[harmonic transition-state theory on optB88-vdW//rev-vdW-DF2] reaction NiCl* → Ni* + Cl* on Ni/Si-terminated NiSi(010) (axes b < a < c) (remark: the same calculation in rev-vdW-DF2 missed its lab check on barriers; the saddle has no imaginary mode on a rigid slab; the saddle is mainly another motion than the bond's breaking): log10 of the forward rate constant in s⁻¹ (200 °C) = 11.0, log10 of the forward rate constant in s⁻¹ (300 °C) = 11.3, log10 of the forward rate constant in s⁻¹ (400 °C) = 11.4, log10 of the backward rate constant in s⁻¹ (300 °C, per site at unit coverages) = 9.8
[PBEsol on rescaled r2SCAN geometries] cobalt monosilicide (CoSi) (space group P2₁3), Brᵢ defect, P_HBr = P_H₂ = 1 bar, solid solution only, compounds not considered (remark: not checked against measurements; the small cell strains the interstitial, raising its energy): log10 of the solubility in Br atoms per host atom (100 °C) = -151.1, log10 of the solubility in Br atoms per host atom (400 °C) = -86.1, log10 of the solubility in Br atoms per host atom (800 °C) = -55.9
[rev-vdW-DF2] H/Si(001)-(2×1) (fully covered apart from the reacting sites), band of the bend of SiH bonded to three Si (4 modes per cell) at the reacting site after the step Cl* + H* → HCl(g) (with one atom from each of two neighbouring top atoms that aren't dimerised (SiH-Cl and SiH-H); each site atom also has an outer H), in-plane cell area of 2.4 nm² (remark: not checked against measurements; the product may have lower forms): infrared intensity (per cell, field normal to the surface) = 0.4 km/mol
[HISS] Si on C's site near the interface of nitrided SiO2 on the polar faces of 4H-SiC, 0.7 Å into the 4H-SiC from interface 1, the Si face, (0001), of 4H-SiC against nitrided SiO2, at a site bonded to 4 Si (remark: one site in one model; includes a wider rearrangement of the stack; its rebonding leaves an atom further out short of a bond; not converged with the cell's size; the same calculation in HSE06 missed its lab check): transition level above valence band of 4H-SiC (+4/+2) = 0.24 eV
[ωB97M-V/SMD//B3LYP-D4 with no outer waters] aqueous conversion of [Mn(H2PO4)(H2O)5]²⁺ (octahedral, quintet, ligand bound by 1 phosphoryl O, protonated at phosphoryl O ×2) to [Mn(H3PO4)(OH)(H2O)4]²⁺ (octahedral, quintet, ligand bound by 1 phosphoryl O, protonated at phosphoryl O ×3), balanced by liquid water; ligand, in any protonation state: phosphate (remark: not checked against measurements): standard Gibbs energy change at 25 °C = 2.6 kJ/mol
[RPBE-D3//r2SCAN+rVV10] InMe3 adsorbed on amorphous Ta2O5 with 4.7 OH per nm², undissociated, 0.79 molecules/nm² (remark: not checked against measurements; partly dissociated, with a bond stretched by over 18%; distant slab atoms move, so it may depend on the cell's size; one small patch, and a learned potential made the glass; the surface is metastable, as it has a lower form): adsorption energy (negative if bound) = -1.23 eV
[HSE06] ordered Ga₀.₅Al₀.₅Sb (space group P-4m2), Ru_Ga defect, ordered phase of the alloy: zero phonon line (electron capture at charge +1) = 0.69 eV, relaxation energy (electron capture at charge +1) = 0.16 eV, mean phonon energy (electron capture at charge +1) = 18 meV, lower bound on the Huang Rhys factor (electron capture at charge +1) = 8.8, classical barrier to nonradiative capture (electron capture at charge +1) = 0.44 eV, emission peak if radiative (electron capture at charge +1) = 0.53 eV
[PBEsol] niobium monocarbide (NbC) (space group Fm-3m), under (110)[1-10] shear, all other stress components relaxed: true shear stress (at 1.4% shear strain) = 4.14 GPa, true shear stress (at 3.5% shear strain) = 10.2 GPa, true shear stress (at 7% shear strain) = 19.6 GPa
[DD-PBE0] hydrogen interstitial (H_i) in amorphous In-Hf oxide with In:Hf = 5:1, model 3 (155 atoms/cell), Fermi level at EC, reservoir ½H₂ (remark: a learned potential made the glass; not checked against measurements): formation energy at the most stable site (charge +1) = -0.65 eV, formation energy at the most stable site (charge -1, counting only the hydride at -1) = 0.48 eV
[r2SCAN+rVV10 with HSE06 band edges] 2H-molybdenum diselenide (space group P6₃/mmc), Gd_Mo defect (remark: this method missed its lab check): highest stable charge = 0.00 e
[optB88-vdW//rev-vdW-DF2] dissociation of adsorbed RuHF₄ into adsorbed RuF₄ and H on the Al/Ru-terminated RuAl(110) surface (remark: the same calculation in rev-vdW-DF2 missed its lab check): activation barrier from the adsorbed reactant = 0.18 eV
[HSE06-D3(BJ) on r2SCAN+rVV10 geometries] one Br atom on free-standing monolayer 1H-MoS₂ with O in place of one S of the upper face (remark: barely checked against measurements): binding energy (at its deepest site, against the free atom, positive if bound) = 0.73 eV, energy relative to ½ Br2 (at its deepest site) = 0.42 eV, energy relative to an adatom on the pristine sheet (at its deepest site) = 0.01 eV
[r2SCAN] amorphous oxide of In and Ga in the atomic ratio 1:2, Ga atom (bonded to 4 O; 2.70 Å from the defect) at interstitial H (charge +1; as a hydroxyl; nearest metals Ga at 2.3 Å, In at 2.6 Å, In at 2.6 Å, Ga at 2.7 Å and Ga at 2.7 Å) (remark: not checked against measurements; a learned potential made the glass; without the cell's charged background, about 0.2 eV higher per unit of positive charge; with the core hole its sign may differ): initial-state Ga 1s binding-energy shift (relative to its element's mean in the defect-free film) = 0.04 eV, initial-state Ga 1s binding-energy shift (relative to the same atom without the defect) = 0.16 eV
[r2SCAN] bixbyite scandia, Zr_Sc-V_O pair, charge +1, on the Sc site with 6 O at 2.08 to 2.16 Å, atom: Sc with 5 O at 2.06 to 2.14 Å, 2.1 Å from the defect: Bader charge of Sc (ground state) = 1.94 e, change in the Bader charge of Sc (from the perfect crystal) = -0.13 e
[RPBE at r2SCAN's lattice] bixbyite yttria, Si_Y-Si_Y pair, charge +2, C1 symmetry, local vibrational mode: the highest of 8 (remark: its lab check passed, but had no case like this): harmonic wavenumber = 830 cm-1
[RPBE] a single Cu adatom on Al(111) with W in a quarter of its top layer (remark: the same calculation in r2SCAN+rVV10 missed its lab check on metal adatoms; the adatom is metastable, as it's lower once it enters or rearranges the surface; the added element's arrangement is assumed): adsorption energy from the free atom (negative if bound) = -2.553 eV
[r2SCAN+rVV10] clean Cu(111) surface, band of the N-C stretch of C bonded to two C and N (mixed with the C-C stretch of CH bonded to two C; one mode per cell) at the reacting site after the step aniline → NHPh* + H* (aniline dissociates at a bond to H), in-plane cell area of 0.9 nm² (remark: such values missed their lab check in r2SCAN+rVV10; the product may have lower forms): harmonic wavenumber = 1238 cm-1, harmonic wavenumber with D in place of H = 1181 cm-1
[HSE06] 4H-silicon carbide, Mg_Si-Mg_Si pair, 4H polytype, charge +1, spin 5/2, on the hexagonal site of Si and the quasi-cubic site of Si, about Cs symmetry, nucleus: C with 3 Si at 1.85 Å and 1 Mg at 2.11 Å, 3.24 Å from the atom with the most spin: principal ¹³C hyperfine value (smallest in size) = 0.53 MHz, principal ¹³C hyperfine value (middle in size) = 0.90 MHz, principal ¹³C hyperfine value (largest in size) = 22.5 MHz, core-polarization part of the isotropic ¹³C hyperfine coupling = -8.91 MHz
[r2SCAN with semicore states] amorphous oxide with a metal composition of In:Ga:Zn = 1:2:1, O atom (bonded to 3 Ga at 1.83 to 1.99 Å), defect-free quenched configuration #6 (remark: such values missed their lab check; a learned potential made the glass): quadrupole coupling C_Q of ¹⁷O = 5.74 MHz
[r2SCAN] zinc-blende GaP (space group F-43m), P on Ga's site, net spin 0 μB at charge +2 and 1 μB at charge +1 (remark: such energies were too low in their lab check): vertical emission energy if radiative (electron capture at charge +2) = 0.82 eV, vertical photoionization energy (electron release from charge +1) = 1.52 eV, vertical emission energy if radiative (hole capture at charge +1) = 0.33 eV, vertical photoionization energy (hole release from charge +2) = 1.03 eV
[r2SCAN+rVV10] otherwise H-terminated diamond (111) surface, reaction H2O(g) → OH* + H* (dissociative adsorption) at two neighbouring top atoms (bare C and bare C), A = 0.88 nm² per surface cell: length of the new O-C bond in the product = 1.44 Å, length of the new H-C bond in the product = 1.10 Å
[r2SCAN] amorphous oxide of In and Zn in the atomic ratio 1:1, Zn atom (bonded to 4 O; 2.56 Å from the defect) at interstitial H (charge -1; as a hydroxyl; nearest metals Zn at 2.6 Å, Zn at 2.6 Å, In at 2.7 Å, In at 2.7 Å and Zn at 3.0 Å) (remark: such values missed their lab check; a learned potential made the glass; it may ionize in a larger cell; metals trap two of the electrons, and in HSE06 such forms are almost never as stable as charge +1; includes a lasting rearrangement of the glass; the sign means little, as η is near 1): quadrupole coupling C_Q of ⁶⁷Zn = 32.3 MHz, field-gradient asymmetry η = 0.92
[HSE06 ΔSCF on r2SCAN geometries] amorphous oxide of In and Zn in the atomic ratio 2:1, In atom (neighbours O at 2.16, 2.23, 2.24, 2.27 and 2.29 Å; H at 1.86 Å; nearest metal Zn at 3.16 Å; 1.86 Å from the defect) at an O vacancy holding one H (charge +1; as H on metal; the missing O was bonded to 2 In and 2 Zn; nearest metals Zn at 2.2 Å, Zn at 2.3 Å, In at 2.3 Å, In at 2.6 Å and In at 3.0 Å) (remark: not checked against measurements; a learned potential made the glass; without the cell's charged background, about 0.2 eV higher per unit of positive charge): core-level In 3d binding-energy shift (relative to its element's mean in the defect-free film) = -0.08 eV
[r2SCAN ΔSCF on r2SCAN+rVV10 geometries] clean Au(111) surface, Cl atom (in Cl4Mo; bonded to Mo; Cl-Mo 2.25 Å) of the adsorbed product of the step MoCl5 → MoCl4* + Cl*, areal coverage of 0.86 per square nanometer (remark: its lab check passed, but had no case like this; the real surface's full reconstruction is left out; the product may have lower forms): core-level Cl 2p3/2 binding energy (from the Fermi level, calibrated to one measured line) = 197.63 eV